Computed values

compound; system; functional; remark; result
formation of NiH(SiCl3)Cl2 from NiCl2 and SiHCl3 by gas-phase oxidative addition; -; CCSD(T)//ωB97X-D3(BJ); "the same calculation in ωB97M-V missed its lab check on activation energies; part of the path wasn't followed, so the barrier may be higher; a far lower saddle may exist; its basis overbinds saddles with such heavy atoms, so the barrier is probably too low"; transition-state enthalpy at 298 K (relative to the separated reactants, triplet path) 202.0 kJ/mol
the gas-phase ligand exchange ScCl3 + SiF4 → ScCl2F + SiClF3; -; PW6B95-D3(BJ)//ωB97X-D3(BJ); "not checked against measurements; the saddle lies below the separated products; part of the path wasn't followed, so the barrier may be higher"; transition-state enthalpy at 298 K (relative to the separated reactants, singlet path) 2.4 kJ/mol
gas-phase ligand exchange Ir(hfac)(CO)2 + BH3 → IrH(CO)2 + BH2OC(CF3)(CHC(CF3)(O)); hfac: hexafluoroacetylacetonate; ωB97M-V//ωB97X-D3(BJ); not checked against measurements; transition-state enthalpy at 298 K (relative to the separated reactants, singlet path, step 2 of 2) -33.6 kJ/mol
the gas-phase ligand exchange TaCp(CO)4 + AlH3 → TaH(CO)4 + AlH2Cp; -; r²SCAN-D4//ωB97X-D3(BJ); not checked against measurements; transition-state enthalpy at 298 K (relative to the separated reactants, singlet path, step 1 of 2) 56.8 kJ/mol
the gas-phase ligand exchange WOCl4 + In(CH3)3 → WO(CH3)Cl3 + In(CH3)2Cl; -; ωB97M-V//ωB97X-D3(BJ); not checked against measurements; transition-state enthalpy at 298 K (relative to the separated reactants, singlet path, step 1 of 2) -21.2 kJ/mol
gas-phase reaction Ru(C2H5)Cp(CO)2 + SiH3OH → Ru(OSiH3)Cp(CO)2 + C2H6; "second reactant: a molecular model of a lone silanol, in its smallest model; surface modeled: silica"; r²SCAN-D4//ωB97X-D3(BJ); not checked against measurements; transition-state enthalpy at 298 K (relative to the separated reactants, singlet path, step 1 of 2) 149.6 kJ/mol
gas-phase oxidative addition Rh(EtCp) + CH4 → RhH(EtCp)(CH3); -; CCSD(T)//ωB97X-D3(BJ); "the same calculation in ωB97M-V missed its lab check on activation energies; its basis overbinds saddles with such heavy atoms, so the barrier is probably too low"; transition-state enthalpy at 298 K (relative to the separated reactants, singlet path, step 2 of 2) -25.0 kJ/mol
gas-phase reaction Cu(acac)2 + SiCl4 → Cu(acac)Cl + SiCl3OC(CH3)(CHC(CH3)(O)); acac: acetylacetonate; PBE0-D3(BJ)//ωB97X-D3(BJ); not checked against measurements; transition-state enthalpy at 298 K (relative to the separated reactants, doublet path, step 1 of 2) 43.3 kJ/mol
gas-phase formation of BBr2Cl and BBrCl2 from BBr3 and BCl3 via ligand exchange; -; r²SCAN-D4//ωB97X-D3(BJ); not checked against measurements; transition-state enthalpy at 298 K (relative to the separated reactants, singlet path, step 1 of 2) 59.3 kJ/mol